* ZrTi2Te6 [P-31m, no. 162], isolated sheet, 1 monolayer: r2SCAN+rVV10 (remark: doubtful) work function 4.94 eV
* WPt5 [Cmmm, no. 65], (010) facet, thickness t = 17.6 Å: HSE12s calculated band gap 0.00 eV
* Ti2MoPt [P4/mmm, no. 123]: r2SCAN meta-GGA density of states within about 0.4 eV of the Fermi level 0.658 states/eV per atom
* V11Cr [Cmmm], (010) surface, 12.5 Å film: SevenNet-l3i5 (machine-learned potential) surface energy 2.51 J/m²
* InB5P3As3 [Cm, no. 8], neutral B vacancy (V_B) (site 2 of 5), 36-atom supercell, referenced to the pure elements: DFT (PBEsol) formation energy -0.10 eV
* WMoSSe3 [Pm, no. 6]: rev-vdW-DF2 formation energy -0.71 eV per atom
* MgCd3ZnTe5 [R3m, no. 160]: DFT (PBEsol) calculated band gap 0.84 eV
* Cu7In [Fm-3m], neutral Cu vacancy (next to 12 Cu), 32-atom cell, In-rich: r2SCAN meta-GGA formation energy 1.21 eV
* PtAu5 [Cmmm], (010) surface, 11.9 Å film: r2SCAN meta-GGA mean distance to the nearest neighbour 2.841 Å, distance between the film's outermost nuclei 9.966 Å, shortest distance between two atoms 2.826 Å
* Sn4Se3STe4 [Cm]: r2SCAN+rVV10 volume 29.2 Å³ per atom
* Nb2IrSi2 [P4/mbm, no. 127], (100) facet, thickness t = 6.1 Å: r2SCAN meta-GGA density of states within about 0.2 eV of the Fermi level 0.584 states/eV per atom
* TaMo3Se6Te2 [Cm, no. 8]: r2SCAN meta-GGA density of states within about 0.4 eV of the Fermi level 0.362 states/eV per atom
* Zn7HgSe2Te4S2 [P1]: Stillinger-Weber (force field) bulk modulus 76 GPa
* ZnSn4 [Ccce], (110) surface, 11.3 Å film: r2SCAN meta-GGA surface energy 0.28 J/m²
* Ti2Ta5 [I4/mmm, no. 139]: r2SCAN meta-GGA volume 17.8 Å³ per atom
* Ta4NbC5 [I4/m]: HSE12s calculated band gap 0.00 eV
* ordered Ti5Si0.5Ge0.5 [C2/m, no. 12]: PET-OMAD-S (machine-learned potential) volume 15.7 Å³ per atom
* La2C2O [C2/c, no. 15], (010) facet, thickness t = 6.4 Å: HSE12s density of states within about 0.2 eV of the Fermi level 0.413 states/eV per atom
* AlAsO4 [P21, no. 4], (100) facet, thickness t = 13.3 Å: r2SCAN meta-GGA mean distance to the nearest neighbour 1.687 Å, distance between the film's outermost nuclei 12.50 Å, shortest distance between two atoms 1.658 Å
* HfNAt, O substituting for N (O_N) in a sheet, 1/8 substitution: DFT-LDA (remark: doubtful: it includes the strain energy of another functional's geometry) substitution energy -1.78 eV
* RuCo4Ni3 [Pmm2, no. 25]: PET-OMat-S (machine-learned potential) bulk modulus 171 GPa
* Cr4SbSe8 [R-3m, no. 166], neutral H interstitial defect (H_i), 26-atom supercell: PBEsol+DMFT largest lasting moment of a d shell in the paramagnet 3.405 μB, largest instantaneous moment of a d shell 3.610 μB
* Sr2IrGe [Amm2, no. 38]: DFT (PBEsol) density of states within about 0.2 eV of the Fermi level 0.597 states/eV per atom, mean Fermi velocity 3.794 10⁵ m/s, shear modulus (Hill average) 20.10 GPa, Young's modulus (Hill average) 52.58 GPa, Poisson's ratio (Hill average) 0.308, longitudinal speed of sound in a polycrystal 3.285 km/s
* Ba3Zn4Si4 [Immm, no. 71], neutral Zn vacancy (V_Zn) (3-fold site), 33-atom supercell: r2SCAN meta-GGA mean outward shift of the defect site's first shell of neighbours 0.159 Å, largest shift of a host atom 0.223 Å
* BaZnGa [P63/mmc, no. 194], (11-20) facet, thickness t = 4.4 Å: r2SCAN meta-GGA work function 2.77 eV
* Au2CuIn [I4/mmm]: DFT (PBEsol) elastic constant C13 137.0 GPa, elastic constant C33 152.2 GPa, elastic constant C44 41.02 GPa, Poisson's ratio (Hill average) 0.433, longitudinal speed of sound in a polycrystal 3.388 km/s, transverse speed of sound in a polycrystal 1.168 km/s
* La2CoAlO6 [R-3], (11-20) surface, 5.4 Å film: HSE06 hybrid DFT mean distance to the nearest neighbour 1.932 Å, distance between the film's outermost nuclei 4.829 Å, shortest distance between two atoms 1.784 Å
* Cs2LiAlH6 [Fm-3m, no. 225]: HSE06 hybrid DFT formation energy -0.24 eV per atom
* MoNiP [Pnma, no. 62], (110) facet, thickness t = 9.2 Å: HSEsol calculated band gap 0.00 eV; vs experiment: bulk MoNiP (Fe2P type, P-62m): band gap = 0 eV (a metal, no gap)
* Pb4Cd2S3Se3 [C2/m, no. 12], (010) facet, thickness t = 18.5 Å: PET-OMat-S (machine-learned potential) surface energy 0.30 J/m²
* Ba3YSb2O9 [P-3m1, no. 164], neutral Ba vacancy (V_Ba) (site 1 of 2), 30-atom supercell: HSE06 hybrid DFT density of states within about 0.4 eV of the Fermi level 0.000 states/eV per atom
* Ag4In5 [C2/m, no. 12], (100) facet, thickness t = 15.0 Å: DFT (PBEsol) mean distance to the nearest neighbour 2.835 Å, distance between the film's outermost nuclei 15.11 Å, shortest distance between two atoms 2.750 Å